DFT results

HSE06 hybrid DFT predicts that a neutral chromium monovacancy in TiCrC2 [P63/mmc, hexagonal] (supercell size: 32 atoms, reference: pure elements) (remark: doubtful: it includes the strain energy of another functional's geometry) has a formation energy E_f of 4.29 eV.

HSE06 hybrid DFT gives Ca8PtIn2 [C2/m] (remark: doubtful: it includes the strain energy of another functional's geometry) an E_f of -0.42 eV per atom.

optB88-vdW predicts that the Cu2Zn3 (100) surface [Fdd2, orthorhombic] (8.7 Å slab) has an electron work function of 4.47 eV.

MACE-MPA-0 (machine-learned potential) gives a germanium atom occupying a silicon lattice site (next to 1 Si and 3 Te) in Si2Te2I [P-1, triclinic] (1-in-12 replacement) (remark: doubtful: it includes the strain energy of another functional's geometry) a substitutional energy of 0.12 eV.

r2SCAN meta-GGA predicts that anticotunnite dilithium oxide has a unit-cell edge length a of 5.055 Å, a b of 3.090 Å and a unit-cell edge length c of 5.813 Å.

DFT-LDA gives Sc8P3S4 [C2/m, monoclinic] an electronic density of states near the Fermi level (within about 0.4 eV) of 0.430 states/eV per atom.

mBEEF predicts that the neutral hydrogen interstitial in ZrNbAlC [P-6m2, hexagonal] (supercell size: 32 atoms, reference: pure elements) (remark: doubtful: it includes the strain energy of another functional's geometry) has a formation energy E_f of -0.10 eV.

DFT (PBEsol) predicts that Zr2MoCu [P4/mmm, tetragonal] (remark: without LO-TO splitting) has a top zone-centre optical mode of 230 cm^-1.

r2SCAN meta-GGA gives the ScAuAg (110) surface [I4mm, tetragonal] (9.9 Å slab) an electronic density of states near the Fermi level (within about 0.2 eV) of 0.568 states/eV per atom.

r2SCAN meta-GGA predicts that ordered Si0.75Ge0.25C [Amm2, orthorhombic] has a conduction-band effective mass of 0.36 m₀.

HISS predicts that Pt5InBi [P4/mmm, tetragonal] has an electronic density of states near the Fermi level (within about 0.4 eV) of 0.235 states/eV per atom.

r2SCAN meta-GGA gives GaB2As2Sb [Cm, monoclinic] (remark: doubtful: the average over energy may be far from the value at the Fermi level itself, and can even change the other way) an electronic density of states near the Fermi level (within about 0.4 eV) of 0.083 states/eV per atom.

r2SCAN meta-GGA gives half-Heusler NbCoGe a unit-cell edge length a of 5.670 Å, a mass per unit volume of 8.179 g/cm3, a mean nearest-neighbour distance of 2.455 Å and a closest atom–atom distance of 2.455 Å.

r2SCAN meta-GGA gives the SrAgTaS4 (001) surface [P21/m, monoclinic] (7.7 Å slab) a mean nearest-neighbour distance of 2.398 Å, a distance between the top and bottom atomic planes of the slab of 8.114 Å and a closest atom–atom distance of 2.255 Å.

r2SCAN+rVV10 gives the BaCaSi (100) surface [Pnma, orthorhombic] (16.9 Å slab) a surface energy σ of 1.04 J m⁻².

HSE06 hybrid DFT gives a neutral strontium monovacancy in Ba2Sr6Au [Fm-3m, cubic] (supercell size: 36 atoms, reference: pure elements) (remark: doubtful: it includes the strain energy of another functional's geometry) a formation energy E_f of 1.30 eV.

r2SCAN meta-GGA gives the Sr2Ag2ZrS5 (010) surface [C2/m, monoclinic] (5.8 Å slab) an ionisation energy of 4.80 eV.

HSE12s gives the (100) surface of V7Co [I4/mmm] (4.1 Å film) (remark: doubtful: it includes the strain energy of another functional's geometry) a surface energy σ of 2.91 J m⁻².

optB88-vdW gives Mg4RuRhIrAu [P2/m, monoclinic] (remark: doubtful: it includes the strain energy of another functional's geometry) a formation energy referenced to the R-3m phases of Mg4Rh2IrAu and Mg4Ru2IrAu of 2.471 meV per atom.

DFT (PBEsol) predicts that a nickel atom occupying a cobalt lattice site in Co2ZnGe [P4/mmm, tetragonal] (1-in-16 replacement) has a net spin magnetisation per cell of 0.040 μB and a largest on-site spin moment of 0.114 μB.

r2SCAN meta-GGA predicts that the (10-10) surface of TaRu5 [P-62m] (12.3 Å film) has an electronic density of states near the Fermi level (within about 0.2 eV) of 1.074 states/eV per atom.

HSE06 hybrid DFT predicts that the TiCo2NiSi2 (100) surface [Pmn21, orthorhombic] (7.2 Å slab) has an electron work function of 4.71 eV.

r2SCAN meta-GGA predicts that Pt substituting for Pd in YPd2Si2 [I4/mmm] (5.56% Pt) has an electronic density of states near the Fermi level (within about 0.4 eV) of 0.456 states/eV per atom.

PBEsol+DMFT predicts that a neutral manganese monovacancy in Mn2SCl2 [C2/m, monoclinic] (cell size N_atoms = 30) has a largest paramagnetic-state d-shell local moment at long times of 4.830 μB and an instantaneous d-shell moment (maximum over sites) of 4.847 μB.

r2SCAN meta-GGA predicts that the YRh2As2 (100) surface [P4/nmm, tetragonal] (6.2 Å slab) has an electronic density of states near the Fermi level (within about 0.2 eV) of 0.728 states/eV per atom.

DFT (PBEsol) predicts that a sodium atom occupying a palladium lattice site (site 1 of 3) in vysotskite (palladium monosulfide) (dopant: Na, 6.25%) (remark: doubtful: the moment doesn't fit the electron count, so bands are partly filled on this k-mesh) has a computed electronic gap between occupied and empty levels of 0.000 eV.

HSE06 hybrid DFT gives the La5NiTe2 (010) surface [Pbam, orthorhombic] (6.3 Å slab) (remark: doubtful: it includes the strain energy of another functional's geometry) a surface energy σ of 0.71 J m⁻².

DFT (PBEsol) gives a calcium atom occupying a barium lattice site in Ba2Au4Ga3Sb [C222, orthorhombic] (1-in-6 replacement) a substitutional energy of 0.37 eV.

r2SCAN meta-GGA gives P substituting for Se (next to 4 Zn) in CdZn3Se4 [P-4m2] (1 in 16) a substitutional energy of 2.11 eV.

WC predicts that manganese aluminum [P4/mmm, tetragonal] has an electronic density of states near the Fermi level (within about 0.4 eV) of 0.593 states/eV per atom, a spin polarization near the Fermi level of -38.78 % and a largest on-site spin moment of 2.270 μB. Experimentally, MnAl (τ, P4/mmm) has an ordered moment of 1.94 μB (for Mn).

DFT-LDA predicts that Ga substituting for Sn in SnGe2Si5 [Amm2] (1 in 4) (remark: doubtful: it includes the strain energy of another functional's geometry) has a substitutional energy of -0.12 eV.

r2SCAN+rVV10 predicts that a neutral Pd-on-Te antisite (site 1 of 5) in Zr2Pd3Te10 [P-1] (30-atom cell) has an electronic density of states near the Fermi level (within about 0.4 eV) of 0.409 states/eV per atom.